Calculated properties

r²SCAN+rVV10 on rescaled rev-vdW-DF2 geometries gives Zn_Si defect 4.5 Å beneath the Mo/Si-terminated tetragonal MoSi2(110) surface (remark: the same calculation in rev-vdW-DF2 missed its lab check on pure metals) a substitution energy (Zn taken from solid Zn, Si returned to solid Si) of 1.22 eV.
rev-vdW-DF2 gives a single Sb_Rh defect on a site 2.2 Å under the stepped (211) surface of Rh (remark: this method missed its lab check on pure metals) a substitution energy (Sb taken from gaseous SbH3 minus 3/2 H2, Rh returned to solid Rh) of -1.98 eV and a segregation energy (from the like site 4.5 Å deep, negative if this site is favored) of -0.39 eV.
BEEF-vdW on rescaled rev-vdW-DF2 geometries gives a single Ru dopant replacing a host atom 4.4 Å under the Mo(110) surface (remark: the same calculation in rev-vdW-DF2 missed its lab check on pure metals) a substitution energy (Ru taken from solid Ru, Mo returned to solid Mo) of 0.58 eV.
r²SCAN+rVV10 on rescaled rev-vdW-DF2 geometries predicts that I substituting for one Ti atom 4.6 Å beneath the Si/Ti-terminated (131) surface of C54 TiSi2 (c > b > a cell setting) (remark: the same calculation in rev-vdW-DF2 missed its lab check on pure metals; metastable, as a structure with a displaced host atom lies lower) has a substitution energy (I taken from gaseous HI minus ½ H2, Ti returned to solid Ti) of 6.82 eV.